Simulation summary

barium gold oxide (Ba$_5$Au$_2$O$_8$) [I4/mmm, #139]; r2SCAN meta-GGA (remark: without LO-TO splitting); highest Γ-point phonon frequency: 558 cm⁻¹
potassium tetratitanate [C2/m, #12]; r2SCAN meta-GGA (remark: without LO-TO splitting); highest Γ-point phonon frequency: 924 cm⁻¹
cesium vanadium nitride (CsVN$_2$) [Fd$\bar{3}$m, #227]; r2SCAN meta-GGA (remark: without LO-TO splitting); highest Γ-point phonon frequency: 1036 cm⁻¹
Sr2TbCu2GaO7 [Ima2, No. 46]; r2SCAN meta-GGA (remark: without LO-TO splitting); highest Γ-point phonon frequency: 676 cm⁻¹
BaCa$_2$Ge$_3$O$_9$ [P$\bar{1}$, #2]; r2SCAN meta-GGA (remark: without LO-TO splitting); highest Γ-point phonon frequency: 856 cm⁻¹
intermetallic FeCoAl$_{12}$ [Amm2, #38]; r2SCAN meta-GGA (remark: without LO-TO splitting); highest Γ-point phonon frequency: 463 cm⁻¹
Li$_3$(N$_2$H$_4$)(BH$_4$)$_3$ [P2$_1$, #4]; r2SCAN meta-GGA (remark: has imaginary modes; without LO-TO splitting); highest Γ-point phonon frequency: 3491 cm⁻¹
strontium tungsten oxide (Sr$_3$W$_2$O$_9$) [R$\bar{3}$c, #167]; r2SCAN meta-GGA (remark: has imaginary modes; without LO-TO splitting); highest Γ-point phonon frequency: 881 cm⁻¹